Simulation summary

We ran GFN1-xTB (tight binding) on MoSe2 (P-6m2) (at 2 GPa) (remark: doubtful: it relaxed to a cell whose proportions differ from the given one's by over 8%) and found that its volume is 20 Å³/atom. When Au2CdSiS3Te (Cm, #8) is calculated with DFT (PBEsol), the volume is 23 Å³/atom.